IrNiMnScY (P2_1/c, No. 14) / DFT (r2SCAN) / magnetization M 0.00 Bohr magnetons per atom
BiCuS2 (Pnma) / r²SCANh / magnetization M 0.00 Bohr magnetons per atom
ordered Sc0.75In0.25N (P6_3/mmc, No. 194) / DFT (r2SCAN) / magnetization M 0.00 Bohr magnetons per atom
RuIn2SrO6 (P2_1, No. 4) / DFT (r2SCAN) (remark: the magnetic order is undecided) / magnetization M 0.20 Bohr magnetons per atom
Bi4PoTe4Se (R3m, No. 160) / rev-vdW-DF2 / magnetization M 0.00 Bohr magnetons per atom
PaAg2Cs2Te4 (C222, No. 21) / r²SCAN+rVV10 (remark: the magnetic order is undecided) / magnetization M 0.00 Bohr magnetons per atom
Ge3SiTe5 (P-3, No. 147) / r²SCAN+rVV10 / magnetization M 0.00 Bohr magnetons per atom
AlPO4 (aluminum orthophosphate) (I4_1, No. 80) / DFT (r2SCAN) / magnetization M 0.00 Bohr magnetons per atom
Zn2PN3 (Imm2, No. 44) / DFT (r2SCAN) / magnetization M 0.00 Bohr magnetons per atom
CoNiLa2O6 (P2_1/c, No. 14) / r²SCAN+U / magnetization M 0.30 Bohr magnetons per atom
Be27Fe6B4 (R-3m, No. 166) / DFT (r2SCAN) (remark: the magnetic order is undecided) / magnetization M 0.19 Bohr magnetons per atom
Sn2Cu2O5 (P1, No. 1) / r²SCAN+rVV10 / magnetization M 0.00 Bohr magnetons per atom
Y4B3 (I4/mmm, No. 139) / DFT (r2SCAN) / magnetization M 0.00 Bohr magnetons per atom
BaBiSnF7 (P21) / DFT (r2SCAN) / magnetization M 0.00 Bohr magnetons per atom
Pd3Co5 (P4/nmm, No. 129) / DFT (r2SCAN) / magnetization M 1.35 Bohr magnetons per atom
CuNa4O3 (Cm, No. 8) / r²SCAN+U / magnetization M 0.00 Bohr magnetons per atom